Calculated properties

[DD-PBE0] InGaAlSb3 (space group Pm), neutral In-on-Ga antisite (site 1 of 2), 48-atom cell: calculated widest band gap in the vicinity of the Fermi level = 0.529 eV, calculated HOMO-LUMO gap = 0.529 eV
[TM] SrGaAlS4 (space group P4/nbm), (101) surface, 9.2 Å film: electron affinity χ = 3.33 eV
[HISS] MgYAu4Zn2, (11-20) film, about 9 Å thick, with Cu for the outermost Au: density of states within about 0.2 eV of the Fermi energy = 0.314 states/eV per atom
[DFT-r2SCAN] Gd5Sb3 (space group P63/mcm, #193): density of states within about 0.4 eV of the Fermi energy = 0.611 states/eV per atom, spin polarization around the Fermi energy = 2.74 %, maximum local spin moment = 7.724 Bohr magnetons